Calculated properties

When cleavage along the (111) plane of SrTiO₃ [Pm-3m] (cubic perovskite structure, with a stepped cut in a cell of 5.52 × 9.57 Å) is calculated with r2SCAN+rVV10 on r2SCAN geometries (remark: not checked against measurements; in r2SCAN the structure is unstable, or nearly so, even before it's strained; may depend on the slab's thickness), the work of cleavage into two relaxed surfaces with the energetically most favourable structure found at the r2SCAN level is 3.28 J m-2.

We ran PBEsol ΔSCF on r2SCAN+rVV10 geometries on an N atom (in C6H19N3OTa; bonded to 2 C and Ta; N-C 1.46 Å, N-Ta 1.98 Å; one of 2 alike) of the adsorbed product of the step O-Ta(NMe2)4* + H2O → O-Ta(NMe2)3(OH)* + HNMe2 (earlier: Ta(NMe2)5 binds at O-H and loses NMe2 as HNMe2) on (101) surface of α-cristobalite SiO₂ with a single-silanol density of 4.9 nm⁻² (coverage 0.61 per nm²) (remark: not checked against measurements; the product may have lower forms) and found that its ΔBE(N 1s) referenced to N with 2 C neighbors and one Ta neighbor in gaseous Ta(NMe2)5, 5-atom average is 1.12 eV.

When the surface step IrF₆* + Zn* → IrF₅* + ZnF* on an Ir(111) slab carrying 15.5 preadsorbed Zn atoms per nm² (1.03 nm² cell) is calculated with rev-vdW-DF2 (remark: this method missed its lab check on clean surfaces' barriers; the path may rise further; a lower minimum lies just before the saddle; only an estimate, as no saddle converged; further bonds break past the saddle; the top lies below the separated reactants or products), the reaction barrier referenced to the separately adsorbed reactants is -0.17 eV.

We ran r2SCAN with semicore states on the 78 O atoms in a-In-Zn-O (cation ratio In:Zn = 1:5) (defect-free, quenched sample 4) (remark: such values missed their lab check; a learned potential made the glass) and found that its avg. ¹⁷O QCC magnitude (C_Q, all sites) is 2.46 MHz, its mean absolute ¹⁷O C_Q of the 4 OM3 sites (M = metal) is 3.94 MHz and its mean absolute ¹⁷O C_Q of the 72 OM4 sites (M = metal) is 2.40 MHz.

We ran r2SCAN ΔSCF on r2SCAN+rVV10 geometries on an Al atom (bonded to 3 Cl, and to Ge of the surface) of intact adsorbed AlCl3 on p(2×2) asymmetric-dimer phase of clean Si₀.₅Ge₀.₅(100) (coverage 0.82 per nm²) (remark: not checked against measurements; one random arrangement of the alloy) and found that its ΔE_B(Al 2p3/2) relative to Al bound to 3 Cl in AlCl₃(g) is -3.22 eV, its initial-state contribution to the Al 2p3/2 core-level shift relative to Al bonded to 3 Cl in gas-phase AlCl₃ is -0.80 eV and its Al 2p3/2 BE shift due to final-state effects, referenced to Al with 3 bonded Cl neighbors in AlCl₃ vapor is -2.42 eV.

When the Ti-F complex (substitutional Ti and off-center substitutional F on two Ru sites) in Ru [P6_3/mmc, #194] (separated by 1.95 Å, their lattice sites by 2.71 Å, 4 host atoms adjacent to both, 4 Ru around F, 96-site supercell) is calculated with DFT (r2SCAN), the change in relaxation volume upon pair formation is -0.5 Å³, the greatest distance moved by a host atom is 0.11 Å, the q_Bader(Ti) is 1.49 e, the shortest Ti-Ru interatomic distance is 2.62 Å, the displacement of Ti from the ideal lattice site is 0.06 Å and the q_Bader(F) is -0.73 e.

We ran hybrid DFT (HSE06) on Pb on Al's site in InAl3As4 [P-43m] (an ordered alloy, with the pure elements as reservoirs) (remark: not checked against measurements) and found that its defect formation energy with E_F halfway between the VBM and CBM is 2.02 eV, its q minimizing the formation energy E_f(q) at E_F = E_g/2 above the VBM is 1 e, its defect formation energy of the +1 charge state for E_F at the valence band edge is 0.94 eV, its defect formation energy of the 0 charge state for E_F at the valence band edge is 2.35 eV and its defect formation energy of the -1 charge state for E_F at the valence band edge is 4.13 eV.

We ran r2SCAN+rVV10//rev-vdW-DF2 on the sublimation Au3(C5HF6N2)3(s) → Au3(C5HF6N2)3(g) (C5HF6N2 has SMILES FC(F)(F)c1cc(C(F)(F)F)[n-]n1) (molecular crystal, space group P-1, 2 formula units per primitive cell) (remark: the same calculation in rev-vdW-DF2 missed its lab check on differences between like compounds) and found that its sublimation energy excluding zero-point and thermal contributions is 204.7 kJ/mol and its approximate solid-to-gas enthalpy change at 298 K (static energy change − 2RT) is 199.7 kJ/mol.